DFT results

[PBEsol] Sr4AuCu3 (No. 25): formation energy = -0.21 eV atom⁻¹
[mBEEF] RbTe (No. 189), under an applied pressure of 2 GPa: calculated E_gap = 0.76 eV